DFT results

Task: estimate the rev-vdW-DF2 result for the reaction Ir(C2H4)2(acac)* → Ir(C2H4)(acac)* + C2H4* on Ir(211) precovered with 5.5 H per nm² (1.82 nm² cell, acac: acetylacetonate) (remark: this method missed its lab check on clean surfaces' barriers; DFT didn't follow the whole path).
Answer: transition-state energy relative to the adsorbed reactant 0.15 eV and transition-state energy relative to the gas-phase reactant -1.86 eV

Q: What does RPBE on r2SCAN geometries give for Os_Al in Ru₂Al₃ (I4/mmm) (the lowest of the inequivalent sites, rich limits set by the pure elements or spontaneous vacancies, ignoring other compounds) (remark: not checked against measurements)?
A: The defect formation energy of dissolved Os, Ru-rich chemical potentials, bulk Os reference is 1.33 eV and the defect formation energy of dissolved Os, Al-rich chemical potentials, bulk Os reference is 2.46 eV.

Q: What does PBEsol ΔSCF on r2SCAN+rVV10 geometries give for an F atom (bonded to Si of the surface; one of 3 alike) of reacted NF3 (split into N (on N) and 3 × F (on Si)) on bare (0001) β-Si₃N₄ (coverage 0.67 per nm²) (remark: not checked against measurements; the surface is metastable, as it has a lower form; other products may be lower)?
A: The EB(F 1s) − EB(F 1s, F bonded to N in NF₃ gas) is -3.27 eV.

Task: estimate the optB88-vdW//rev-vdW-DF2 result for the reaction Rh(acac)(cod)* → Rh(acac)* + cod* on Rh(111) precovered with 5.1 H per nm² (1.57 nm² cell, acac: acetylacetonate, cod: 1,5-cyclooctadiene) (remark: the same calculation in rev-vdW-DF2 missed its lab check on clean surfaces' barriers; only an estimate, as no saddle converged).
Answer: transition-state energy relative to the adsorbed reactant 1.76 eV

Q: What does DFT-r2SCAN give for an O atom (bonded to 1 In, 1 Ga and 2 Zn; 2.79 Å from the defect) at an O vacancy with one H 2.1 Å away (charge -1; as H on metal; the missing O was bonded to 1 In, 1 Ga and 1 Zn; the metals nearest to the vacant site are Zn at 1.5 Å, Ga at 1.6 Å, In at 2.4 Å, Ga at 3.1 Å and Zn at 3.3 Å) in amorphous In-Ga-Zn oxide (In:Ga:Zn = 1:3:2) (remark: not checked against measurements; a learned potential made the glass; the structure isn't a minimum in HSE06; metals trap two of the electrons, and in HSE06 such forms are almost never as stable as charge +1; without the cell's charged background, about 0.2 eV higher per unit of positive charge; with the core hole its sign may differ)?
A: The initial-state O 1s core-level shift (CLS) from the mean O binding energy in the defect-free film is 0.12 eV and the initial-state O 1s core-level binding energy shift relative to the same atom in the defect-free structure is -0.02 eV.

Q: What does r2SCAN with a full core hole give for an O atom (neighbours Zn at 2.08 Å (which has 4 O), In at 2.18 Å (5 O), In at 2.20 Å (6 O), In at 2.35 Å (6 O)) in amorphous In-Zn-O with In:Zn = 5:1 (defect-free, quenched sample 2, 1 eV broadening, energy scale calibrated to ZnO's measured peak) (remark: not checked against measurements; a learned potential made the glass)?
A: The absolute height of the 1st of 2 peaks in the oxygen K-edge absorption spectrum is 0.85 Mb and the O K-edge XANES peak height (absolute cross section, 2nd of 2 peaks) is 1.09 Mb.

Q: What does r2SCAN+rVV10//rev-vdW-DF2 give for the surface reaction CH₃N(CH₃)CHC(CH₂)O_ads → CH₃N(CH₂)CHC(CH₂)O_ads + H_ads on NiSi(010) terminated by both Ni and Si atoms (axis convention b < a < c) (remark: not checked against measurements)?
A: The reaction energy with each species adsorbed separately is -0.48 eV.

Q: What does DD-r2SCAN give for F_O in zircon (ZrSiO₄) (net spin 0 μB at charge +1 and 1 μB at charge 0) (remark: one charge is never the lowest (negative U))?
A: The ΔQ (+1/0) is 1.77 amu^½ Å and the maximum atomic displacement between charge states +1 and 0 is 0.23 Å.

Q: What does DFT-r2SCAN give for a Ga atom (bonded to 5 O; 2.76 Å from the defect) at interstitial H (charge -1; as a hydroxyl; nearest metals Ga at 2.4 Å, Ga at 2.5 Å, Ga at 2.8 Å, Ga at 3.0 Å and Ga at 3.0 Å) in amorphous Ga2O3 (remark: not checked against measurements; a learned potential made the glass; metals trap two of the electrons; includes a lasting rearrangement of the glass; without the cell's charged background, about 0.2 eV higher per unit of positive charge; with the core hole its sign may differ)?
A: The initial-state Ga 1s core-level shift (CLS) from the mean Ga binding energy in the defect-free film is 0.30 eV and the initial-state Ga 1s core-level binding energy shift relative to the same atom in the defect-free structure is -0.12 eV.

Q: What does LAK on r2SCAN geometries give for a Ga atom (bonded to 4 O; 3.20 Å from the defect) at interstitial H (charge -1; as a hydroxyl; nearest metals Zn at 2.4 Å, Ga at 2.4 Å, Ga at 2.5 Å, Ga at 2.7 Å and In at 2.9 Å) in non-crystalline In–Ga–Zn oxide with [In]:[Ga]:[Zn] = 3:2:1 (remark: such values missed their lab check; a learned potential made the glass; metals trap two of the electrons, and in HSE06 such forms are almost never as stable as charge +1; includes a lasting rearrangement of the glass)?
A: The NQCC C_Q for Ga-71 is 11.1 MHz.

Q: What does DFT-r2SCAN give for a vacancy of Si next to interstitial F in 4H-SiC (P63mc) (on the hexagonal site of Si, net spin 1 μB at charge 0 and 2 μB at charge -1) (remark: the spin is unsure; may be a broken-symmetry spin state; such values missed their lab check)?
A: The reorganization energy in charge state 0, from the optimized geometry of charge state -1 is 0.24 eV, the Huang-Rhys parameter for charge state 0, from the relaxed geometry of charge state -1 is 3.4, the effective phonon frequency ħΩ for charge state 0 in the 0/-1 configuration coordinate diagram is 57 meV, the reorganization energy in charge state -1, from the optimized geometry of charge state 0 is 0.23 eV, the Huang-Rhys parameter for charge state -1, from the relaxed geometry of charge state 0 is 3.3 and the effective phonon frequency ħΩ for charge state -1 in the 0/-1 configuration coordinate diagram is 56 meV.

Q: What does r2SCAN on r2SCAN+rVV10 geometries give for a surface O atom (bonded to W of the adsorbate; 4.6 Å above the adsorbate-free surface's top heavy atom) beside reacted WCl6 (split into Cl5OW (with O from the slab, on Al) and Cl (on Al)) on pristine (0001) facet of α-phase Al₂O₃ (coverage 0.73 per nm²) (remark: other products may be lower; less sure, as electrons probably drifted into a level that the hole pulls down)?
A: The q_Bader(O) with the core hole (hole charge included) is -0.47 e.

Q: What does harmonic transition-state theory on RPBE//rev-vdW-DF2 give for the reaction Al(N(CH3)2)Cl2* → Al(N(CH3)2)Cl* + Cl* on Al/Cu-terminated η2-CuAl(001) (axes b < c < a)?
A: The log₁₀ of the forward rate constant kf (s⁻¹) at 200 °C is 7.8, the log₁₀ of the forward rate constant kf (s⁻¹) at 300 °C is 8.7, the log₁₀ of the forward rate constant kf (s⁻¹) at 400 °C is 9.3, the log₁₀(k_−1/s⁻¹), reverse step, per site with θ = 1 for each reacting adsorbate, T = 300 °C is 8.0 and the log10 of the reaction probability per gas-surface collision at 300 °C is 0.0.

Task: estimate the PBEsol ΔSCF on r2SCAN+rVV10 geometries result for an O atom (in OH; bonded to H, and to 2 W of the surface; donating an H bond to O) of reacted BuPO3H2 (split into C4H10O2P (on W) and OH (on W)) on bare W(110) (coverage 0.67 per nm²) (remark: its lab check passed, but had no case like this; other products may be lower).
Answer: EB(O 1s) (EF = 0, calibrated to one experimental line) 531.52 eV

Q: What does r2SCAN-D4/SMD//B3LYP-D4 give for the aqueous Sn(OH)₃-OSn(OH)₃ + HF₂⁻ reaction (Sn–O cleavage, SnO₂ cluster model) (2 further explicit waters, etchant at 1 mol/L, a path on which the metal first binds the new group) (remark: this method missed its lab check; includes the metal's uptake of water; the metal may hold too few waters; forms with a further bridge, which can be much lower, were left out)?
A: The Gibbs energy ΔG of the post-reactive complex relative to the reactants at infinite separation (25 °C) is -115.6 kJ/mol.

Q: What does r2SCAN+rVV10 give for the etch step *TaF + *F → TaF2(g) (the Ta is an adatom, and takes F from the terrace) on F-covered Ta(110) (3.3 F atoms per nm² on the terrace) (1.23 nm² cell)?
A: The qTS(F) of the reacting atom (Bader) is -0.81 e.